compound & space group & case & theory & result \\
\hline
K$_2$BeO$_2$ (potassium beryllium oxide) & P2$_1$/c, no. 14 & substitutional N on the O site (N$_{\mathrm{O}}$) (next to 1 Be), 1 in 16 & HSE06 & calculated occupied-unoccupied gap 2.870 eV; total spin moment m$_s$ of the cell 1 Bohr magnetons; maximum local spin moment 0.565 Bohr magnetons \\
β-Al2TiO5 & Cmcm & Mo substituting for Ti, 1 in 6 & HSE06 & calculated occupied-unoccupied gap 2.400 eV; total spin moment m$_s$ of the cell 2 Bohr magnetons \\